r²SCAN+rVV10 predicts that an adsorbed copper cluster of 5 atoms on single-layer WSe2 (lowest-energy flat-lying configuration) (remark: the flat form isn't level) has a shortest Cu-Cu distance in the cluster of 2.34 Å, a distance to the nearest surface Se atom of 2.38 Å, a total Bader charge of the cluster of 0.33 e, a ms of the cluster (Hirshfeld, net) of 0.6 Bohr magnetons and an E_adh, frozen free-cluster reference (positive = bound) of 2.68 eV.

r²SCAN+rVV10 gives Cu_6 cluster on the clean m-HfO2(-111) surface (lowest-energy flat-lying configuration) a shortest Cu-Cu distance in the cluster of 2.23 Å, a distance to the nearest surface O atom of 1.93 Å, a total Bader charge of the cluster of 0.28 e, a ms of the cluster (Hirshfeld, net) of 0.0 Bohr magnetons and an E_adh, frozen free-cluster reference (positive = bound) of 5.59 eV.

r²SCAN+rVV10 predicts that an adsorbed Cu4 cluster on fully passivated Si(100)-(2×1) with one Si–NH2 and one Si–H bond per dimer and every NH2 on the same side of the dimer row (lowest-energy flat-lying configuration) (remark: may include a change of the surface itself; an atom lies within the surface) has a shortest Cu-Cu distance in the cluster of 2.35 Å, a distance to the nearest surface H atom of 1.79 Å, a ms of the cluster (Hirshfeld, net) of 0.0 Bohr magnetons and an E_adh, frozen free-cluster reference (positive = bound) of 5.52 eV.

r²SCAN+rVV10 gives Cu_6 cluster on the clean NiAl(110) surface (most stable three-dimensional or standing geometry) a shortest Cu-Cu distance in the cluster of 2.32 Å, a distance to the nearest surface Ni atom of 2.33 Å, a total Bader charge of the cluster of -1.49 e, a ms of the cluster (Hirshfeld, net) of 0.0 Bohr magnetons and an E_adh, frozen free-cluster reference (positive = bound) of 10.19 eV.

r²SCAN+rVV10 gives an adsorbed Cu 6-mer on O-modified Ru(0001) (2×2 adlayer, θ = 1/4, hcp threefold sites) (most stable three-dimensional or standing geometry) (remark: the slab's magnetism may be an artefact) a shortest Cu-Cu distance in the cluster of 2.36 Å, a distance to the nearest surface O atom of 2.00 Å, a total Bader charge of the cluster of 0.91 e, a ms of the cluster (Hirshfeld, net) of 0.0 Bohr magnetons and an E_adh, frozen free-cluster reference (positive = bound) of 9.68 eV.

r²SCAN+rVV10 predicts that an adsorbed Cu5 cluster on otherwise adsorbate-free wurtzite ZnO(10-10) (lowest-energy flat-lying configuration) has a shortest Cu-Cu distance in the cluster of 2.33 Å, a distance to the nearest surface O atom of 1.91 Å, a total Bader charge of the cluster of 0.66 e, a ms of the cluster (Hirshfeld, net) of 0.4 Bohr magnetons and an E_adh, frozen free-cluster reference (positive = bound) of 6.06 eV.

r²SCAN+rVV10 gives a 4-atom Cu cluster on bare rutile TiO2(110) (lowest flat-lying form) (remark: depends on the slab's thickness) a shortest Cu-Cu distance in the cluster of 2.26 Å, a distance to the nearest surface O atom of 1.91 Å, a total Bader charge of the cluster of 0.79 e, a ms of the cluster (Hirshfeld, net) of 0.0 Bohr magnetons and an E_adh, frozen free-cluster reference (positive = bound) of 4.25 eV.

r²SCAN+rVV10 predicts that an adsorbed copper cluster of 6 atoms on single-layer MoSe2 (most stable three-dimensional or standing geometry) has a shortest Cu-Cu distance in the cluster of 2.34 Å, a distance to the nearest surface Se atom of 2.38 Å, a total Bader charge of the cluster of 0.55 e, a ms of the cluster (Hirshfeld, net) of 0.0 Bohr magnetons and an E_adh, frozen free-cluster reference (positive = bound) of 3.50 eV.

r²SCAN+rVV10 gives an adsorbed Cu3 cluster on the basal plane of monolayer 1T-PtSe2 (most stable three-dimensional or standing geometry) a shortest Cu-Cu distance in the cluster of 2.28 Å, a distance to the nearest surface Se atom of 2.38 Å, a total Bader charge of the cluster of 0.53 e, a ms of the cluster (Hirshfeld, net) of 0.0 Bohr magnetons and an E_adh, frozen free-cluster reference (positive = bound) of 3.28 eV.

r²SCAN+rVV10 gives the Cu_n cluster (n = 2) on silylated α-cristobalite SiO2(101) (OSiMe3 coverage 2.4 nm⁻², OH coverage 2.4 nm⁻²) (lowest-energy flat-lying configuration) (remark: may include a change of the surface itself; an atom lies within the surface) a shortest Cu-Cu distance in the cluster of 2.22 Å, a distance to the nearest surface H atom of 1.91 Å, a total Bader charge of the cluster of 0.16 e, a ms of the cluster (Hirshfeld, net) of 0.0 Bohr magnetons and an E_adh, frozen free-cluster reference (positive = bound) of 1.71 eV.

r²SCAN+rVV10 predicts that a 2-atom Cu cluster on bare Si0.5Ge0.5(100), with buckled dimers (p(2×2)) (lowest-energy flat-lying configuration) has a shortest Cu-Cu distance in the cluster of 2.39 Å, a distance to the nearest surface Si atom of 2.28 Å, a total Bader charge of the cluster of 0.12 e, a ms of the cluster (Hirshfeld, net) of 0.0 Bohr magnetons and an E_adh, frozen free-cluster reference (positive = bound) of 4.59 eV.

r²SCAN+rVV10 gives Cu_6 supported on β-Si3N4 (10-10) with 4.5 NH2 per nm² and 4.5 NH per nm² (lowest-energy flat-lying configuration) (remark: may include a change of the surface itself) a shortest Cu-Cu distance in the cluster of 2.25 Å, a distance to the nearest surface N atom of 2.02 Å, a total Bader charge of the cluster of -0.02 e, a ms of the cluster (Hirshfeld, net) of 0.0 Bohr magnetons and an E_adh, frozen free-cluster reference (positive = bound) of 3.81 eV.